Calculated properties

We ran r2SCAN on TiHfPb2O6 (No. 99) (remark: without LO-TO splitting) and found that its highest Γ-point phonon frequency is 778 cm⁻¹.

We ran PET-OMAD-S (machine-learned potential) on Al2NP (No. 115) (+2.4% equibiaxial strain in (110), other strain components zero) (remark: without LO-TO splitting) and found that its highest Γ-point phonon frequency is 497 cm⁻¹.